## Ti2Ru3Sb2 [R3m], (11-20) surface, 10.9 Å film
DFT-PBEsol results
surface energy: 1.90 J/m2

## Fe4CoPd2Ni [P4/mmm, #123], H_i[0] defect, periodic cell with 32 atoms
DFT-r2SCAN results
density of states within about 0.4 eV of the Fermi level: 0.691 states/eV per atom
spin polarisation near the Fermi level: -63.09 %
net spin moment of the cell: 60.6 μB
largest spin moment on one atom: 3.139 μB

## wurtzite InAs
GFN1-xTB (tight binding) results
bulk modulus: 53 GPa
experimental value: InAs (4-coordinated, F-43m): bulk modulus 59.2 GPa

## Cd2ZnSe3, (110) film, about 8 Å thick ({21-30} on the underlying hexagonal axes)
HSE12 results
calculated band gap: 2.97 eV

## Hf2CuGa2(100) surface [P4/mbm, #127], 12.7 Å thick film
DFT-HSE06 results
remark: doubtful: it includes the strain energy of another functional's geometry
surface energy: 2.00 J/m2

## 4H-Ag(10-11) surface [P6_3/mmc, #194], 11.4 Å thick film
DFT-r2SCAN results
calculated band gap: 0.00 eV
experimental value: bulk Ag (Fm-3m): band gap 0 eV (a metal, no gap)

## Mg2Rh2Si [P4/mbm, #127]
DFT-HSE06 results
remark: doubtful: it includes the strain energy of another functional's geometry
energy of formation: -0.82 eV/atom

## Ag7Al [Fm-3m, #225], Si_Al defect, sublattice concentration 1/4
DFT-PBEsol results
density of states within about 0.4 eV of the Fermi level: 0.252 states/eV per atom

## RbC2N2I3 [Pmmn], Se substituting for I (1-fold site), 1 in 12
DFT-HSE06 results
calculated widest gap near the Fermi level: 2.629 eV
calculated gap between filled and empty levels: 1.307 eV
net spin moment of the cell: 1 μB
largest spin moment on one atom: 0.379 μB

## ScMnFeB2 [I-4m2, #119], Cl_B defect, 10% Cl-doped
DFT-r2SCAN results
density of states within about 0.4 eV of the Fermi level: 0.423 states/eV per atom
spin polarisation near the Fermi level: 7.25 %
net spin moment of the cell: 16.81 μB
largest spin moment on one atom: 2.266 μB

## Ta3Nb2VC6 [C2/m, #12]
PET-OMat-S (machine-learned potential) results
energy of formation: -0.56 eV/atom

## Cs2PtF6(11-20) surface [P-3m1, #164], 9.3 Å thick film
DFT-PBEsol results
electron affinity: 3.89 eV